DFT results

We ran r2SCAN on MgHfPd4Zn2 in P4/mmm and found that its Hf quadrupolar coupling constant CQ (absolute value) is 548 MHz, its highest Hf NQR frequency is 117 MHz, its principal EFG component Vzz at the Pd site is 4.81 ×10²¹ V/m², its palladium electric field gradient (EFG) asymmetry parameter is 0.27, its Pd quadrupolar coupling constant CQ (absolute value) is 76.8 MHz and its highest Pd NQR frequency is 22.7 MHz.

When CaNiZn2 in Cmcm is calculated with r2SCAN, the Ni quadrupolar coupling constant CQ (absolute value) is 7.82 MHz, the highest Ni NQR frequency is 3.92 MHz, the principal EFG component Vzz at the Zn site is 4.95 ×10²¹ V/m², the zinc electric field gradient (EFG) asymmetry parameter is 0.57, the Zn quadrupolar coupling constant CQ (absolute value) is 14.6 MHz and the highest Zn NQR frequency is 4.15 MHz.

When ScMo2O7F in P2/c is calculated with r2SCAN, the Mo quadrupolar coupling constant CQ (absolute value) is 5.48 MHz, the highest Mo NQR frequency is 1.51 MHz, the principal EFG component Vzz at the F site is 5.91 ×10²¹ V/m² and the fluorine electric field gradient (EFG) asymmetry parameter is 0.03.

When Hf6ZnAl in P4/mmm is calculated with r2SCAN, the Al quadrupolar coupling constant CQ (absolute value) is 0.268 MHz and the highest Al NQR frequency is 0.080 MHz.